- Ti2PtAl3 (Cmmm), +4.5% shear strain between [100] and [010]: EAM (force field) (remark: doubtful: it relaxed to a cell whose proportions differ from the given one's by over 8%) energy relative to the unstrained cell 3.751 meV/atom, shear stress 1.618 GPa